Computed values

r²SCAN predicts that missing oxygen atom in an amorphous InGaZnO4 network quenched at 3 K/ps (Fermi level at the conduction band minimum, against ½O2) (remark: a learned potential made the glass; not checked against measurements) has a standard deviation over samples of the lowest formation energy plus long-range migration barrier (charge +2) of 0.18 eV.